formula	space group	theory	remark	energy of formation [eV per atom]	expt.
ordered In0.25Al0.75P0.75Sb0.25	R3m	HSE06	-	-0.46	-
Ti2AlN MAX phase	-	LDA	-	-1.42	-
LaY3O	P4/mmm	r2SCAN	-	-1.21	-
Sr2ZrAlO6	Fm-3m	SCAN	-	-3.30	-
HfNi2Cu	P4/mmm	HSE06	doubtful: it includes the strain energy of another functional's geometry	-0.28	-
Ta2Ti3Mn	R-3m	RPA@r2SCAN	-	-0.02	-
Ta2CoAl3	R-3m	SevenNet-l3i5 (machine-learned potential)	-	-0.44	-
Cu2ZnSnSe4	P-42m	PBEsol	-	-0.36	Cu2ZnSnSe4 (I-4): formation enthalpy = -391.91 kJ/mol (298 K, calorimetry from elements)
SrZn2AlGe	I4mm	PET-OMAD-S (machine-learned potential)	-	-0.35	-
ScHfPtZn	P4mm	PBEsol	-	-0.72	-
Mo2CSi	Imm2	r2SCAN+rVV10+SOC	-	0.06	-
BaZnIn2Ge	Imm2	r2SCAN	-	-0.40	-